Calculated properties

Hf6Nb2WIn3 [Cmmm] by r2SCAN -> enthalpy of formation -0.19 eV atom⁻¹
TaAlSi [Fdd2] by PET-OMAD-S (machine-learned potential) -> enthalpy of formation -0.43 eV atom⁻¹
Zn4SSeTe2 [Pmm2] by vdW-DF-C09 -> enthalpy of formation -0.33 eV atom⁻¹
Ti4AlAg3 [I4/mmm] by HSE06 -> enthalpy of formation 0.05 eV atom⁻¹
Zr8Co2NiPt [P422] by PBEsol -> enthalpy of formation -0.42 eV atom⁻¹
Ni3InSn2 [P6/mmm] by vdW-DF-cx -> enthalpy of formation -0.18 eV atom⁻¹
La4TeSe3At4 [Cm] by r²SCAN+D3(BJ)-ATM -> enthalpy of formation -2.01 eV atom⁻¹
La2RuGe [Amm2] by PBEsol -> enthalpy of formation -0.53 eV atom⁻¹
Pd6Au2Zn3Cd [I4mm] by TM -> enthalpy of formation -0.40 eV atom⁻¹
HfSnSe4 [C2/m] by r2SCAN (remark: doubtful: it includes the strain energy of another functional's geometry) -> enthalpy of formation -0.93 eV atom⁻¹
AgBiSTe [R3m] by PBEsol -> enthalpy of formation -0.19 eV atom⁻¹
HgSc4Sb4S [R3m] by HSE06 -> enthalpy of formation -0.61 eV atom⁻¹
KCoTe2 [R3m] by mBEEF -> enthalpy of formation -0.56 eV atom⁻¹
Au3NbSeTe3 [R3m] by r2SCAN -> enthalpy of formation -0.33 eV atom⁻¹
Mg3Sc4Zr [P4/mmm] by rVV10 (remark: doubtful: it includes the strain energy of another functional's geometry) -> enthalpy of formation -0.03 eV atom⁻¹
AlP [P-6m2] by LDA -> enthalpy of formation -0.19 eV atom⁻¹ [expt.: AlP (F-43m): formation enthalpy -166.5 kJ/mol (single crystal, 298 K)]